First-principles data

[DFT (r2SCAN)] substitutional Pd on the W site in amorphous WSi₂, site average (remark: a learned potential made the glass): Pd Bader charge = -0.77 e, volume enclosed by the zero-flux surfaces around Pd = 16.9 Å^3, magnetic moment per Pd atom = 0 μ_B, minimum interatomic distance to Pd = 2.41 Å
[DFT (r2SCAN)] tungsten carbide (WC) [P6̄m2], migration of the palladium interstitial: Bader charge of Pd in the lowest-energy configuration = -0.59 e, local magnetic moment on Pd in the most stable configuration = 0 μ_B, relaxation volume in the lowest-energy state = 21.7 Å^3, shortest Pd-C distance in the lowest-energy state = 1.93 Å, shortest Pd-W distance in the lowest-energy state = 2.40 Å
[DFT (r2SCAN)] IrAl intermetallic [Pm3̄m], palladium diffusing by the vacancy mechanism, substitutional on the Al site, paired with V_Al: QB(Pd, TS) from Bader charge analysis = -0.13 e, magnetic moment of Pd at the transition state = 0 μ_B, saddle-point relaxation volume = 5.1 Å^3, nearest palladium-iridium distance at the transition state = 2.40 Å
[r2SCAN on r2SCAN+rVV10 geometries] bare Pd(111), surface Pd atom (bonded to H and 9 Pd; 0.1 Å above the adsorbate-free surface's top heavy atom; one of 2 alike) beside reacted SiH2I2 (split into SiH (on Pd), H (on Pd) and 2 × I (on Pd)), coverage 0.95 per nm² (remark: other products may be lower): ground-state q_Bader(Pd) = 0.01 e, final-state partial charge on Pd from Bader analysis, including the charge of the core hole = 0.21 e, highest minus lowest initial-state Pd 3d5/2 core-level shift (CLS) among like atoms = 0.08 eV